Calculated properties

COH_ad → CO_ad + H_ad on IrSi (011) (Si-terminated, axes b < a < c) by RPBE//rev-vdW-DF2 → forward activation barrier from the adsorbed reactant 0.81 eV
dissociation of adsorbed N2H4 into adsorbed NH2NH and H on Ru(10-15) by rev-vdW-DF2 (remark: this method missed its lab check) → forward activation barrier from the adsorbed reactant 0.68 eV, apparent activation energy relative to the gas-phase reactant -1.37 eV
the reaction SiH3SiH2* → SiH3* + SiH2* on Si-terminated tetragonal MoSi2(112) by optB88-vdW//rev-vdW-DF2 (remark: the same calculation in rev-vdW-DF2 missed its lab check) → forward activation barrier from the adsorbed reactant 0.65 eV
reaction Mo((CH3)3CN)2(N(CH3)2)2* → Mo((CH3)3CN)2(CH3NCH2)(N(CH3)2)* + H* on Mo(111) by RPBE//rev-vdW-DF2 → forward activation barrier from the adsorbed reactant 0.14 eV, apparent activation energy relative to the gas-phase reactant -0.20 eV
the reaction AlH(CH3)Br* → Al(CH3)Br* + H* on Al-terminated Al3Ta(110) by r2SCAN+rVV10//rev-vdW-DF2 (remark: the same calculation in rev-vdW-DF2 missed its lab check; the top lies below the separated reactants or products) → forward activation barrier from the adsorbed reactant 0.51 eV, apparent activation energy relative to the gas-phase reactant -1.75 eV
surface reaction CH3CH2CHCH2_ads → CH3CHCHCH2_ads + H_ads on single-crystal Ir(111) by rev-vdW-DF2 (remark: this method missed its lab check) → forward activation barrier from the adsorbed reactant 0.45 eV, apparent activation energy relative to the gas-phase reactant -0.97 eV
surface reaction AlI3_ads → AlI2_ads + I_ads on single-crystal Cu(111) by optB88-vdW//rev-vdW-DF2 (remark: the same calculation in rev-vdW-DF2 missed its lab check; it probably has a faster way to split) → forward activation barrier from the adsorbed reactant 0.09 eV, apparent activation energy relative to the gas-phase reactant -2.25 eV
surface reaction CH3CH(CH3)OH_ads → CH3CH(CH3)O_ads + H_ads on single-crystal Rh(111) by r2SCAN+rVV10//rev-vdW-DF2 (remark: the same calculation in rev-vdW-DF2 missed its lab check; the slab's lower magnetic state isn't used) → forward activation barrier from the adsorbed reactant 0.83 eV, apparent activation energy relative to the gas-phase reactant -0.20 eV
the reaction Nb(CH3)2Cl2* → Nb(CH3)2Cl* + Cl* on Si-terminated NbSi2(10-12) by optB88-vdW//rev-vdW-DF2 (remark: the same calculation in rev-vdW-DF2 missed its lab check; the surface itself rearranges; the barrier may be far too high, as the path may not begin at the reactant's lowest pose) → forward activation barrier from the adsorbed reactant 0.75 eV
CNH2_ad → CNH_ad + H_ad on PtSi (011) (Si-terminated, axes b < a < c) by RPBE//rev-vdW-DF2 (remark: the surface itself rearranges) → forward activation barrier from the adsorbed reactant 0.89 eV
Ta(CH3O)3(NH3)* dissociation to Ta(CH3O)3(NH2)* + H* over ε-TaN(10-11) with N termination by r2SCAN+rVV10//rev-vdW-DF2 (remark: the same calculation in rev-vdW-DF2 missed its lab check) → forward activation barrier from the adsorbed reactant 0.47 eV
SiHI(ads) → SiH(ads) + I(ads) on NiSi(010) (Ni/Si termination, b < a < c) by rev-vdW-DF2 (remark: this method missed its lab check) → forward activation barrier from the adsorbed reactant 0.17 eV